Computed values

orthorhombic KBa$_{2}$BiO$_{5}$ (Immm), O-site S (S$_{O}$) (next to 1 Bi), site fraction 1/20 by r²SCAN → substitution energy 1.7 eV
orthorhombic BaAl$_{2}$S$_{2}$Se$_{2}$ (Cccm) by r²SCAN (remark: doubtful) → mean electron mass 0.67 electron masses
orthorhombic V$_{7}$Ru$_{5}$(0 1 0) slab (Cmmm), film thickness 6.3 Å by HSE06 → calculated band gap 0.0 eV
monoclinic SrVSbO$_{6}$ (Cm) by DSH → calculated band gap 4.6 eV
monoclinic CaLa$_{2}$Ru(1 0 0) slab (C2/m), film thickness 12.6 Å by PBEsol → work function 2.7 eV
orthorhombic Zr$_{5}$TiZn$_{6}$ (Cmmm), neutral missing Zr atom (V$_{Zr}$) (site 3 of 3), relative to the pure elements, supercell of 36 atoms by BEEF-vdW (remark: doubtful: it includes the strain energy of another functional's geometry) → defect formation energy 1.7 eV
Ti3AlO (Cmcm), neutral Ti vacancy (15-fold site), 30-atom cell, from the pure elements by r²SCAN → defect formation energy 2.3 eV
CuIn2AsS2 (I-4m2), (100) surface, 4.1 Å film by PBEsol → ionization potential 5.1 eV